Calculated properties

compound & space group & system & method & remark & result \\
\hline
Mg3VO4 & P2/c & - & r2SCAN meta-GGA & without LO-TO splitting & highest-frequency Γ mode without LO–TO splitting 595 cm-1 \\
Pt5LaP & P4/mmm, #123 & - & HSE06 hybrid DFT & - & atomic volume 17 Å3/atom \\
ZnMg3O4 & Cmmm, #65 & biaxial ε∥ = +1%, (001) plane & DFT-LDA & - & atomic volume 9 Å3/atom \\
NbTaSi2C4 & P3m1, #156 & - & HSE12s & without LO-TO splitting & highest-frequency Γ mode without LO–TO splitting 758 cm-1 \\